Simulation summary

## CdAl4 (R-3m), (10-11) surface, 10.0 Å film
DFT-PBEsol results
surface energy γ: 0.9 J/m²

## ScZrGa2(110) slab (Pmmm), 4.8 Å thick film
PET-OMat-S (machine-learned potential) results
surface energy γ: 1.2 J/m²

## NiAs-type chromium(II) selenide(10-10) slab, 6.5 Å thick film
DFT-PBE results
remark: not the ground state
average nearest-neighbor distance ⟨d_NN⟩: 2.618 Å
film thickness t from the outermost nuclear positions: 5.393 Å
closest atom–atom distance: 2.616 Å

## Cu2ZnGeSe4 (I-4), Al substituting for Zn, 1 in 4
PET-OMat-S (machine-learned potential) results
substitution energy: -0.1 eV

## tetragonal zirconium dihydride
DFT (r2SCAN) results
average DOS within approximately ±0.4 eV of the Fermi level: 0.226 states/eV per atom

## Ba2ZnO3 (C2/c)
DFT (LDA) results
remark: doubtful: it includes the strain energy of another functional's geometry
formation energy: -2.7 eV atom⁻¹

## PbGe3O8 (Immm)
DFT-PBEsol results
unit-cell parameter a: 6.044 Å
unit-cell parameter b: 6.400 Å
unit cell dimension c: 6.566 Å

## ordered Zr0.5Ti0.5Cl3 (P-31m)
PBE+D3(BJ) results
maximum spin magnetic moment on a single atom: 0.510 μB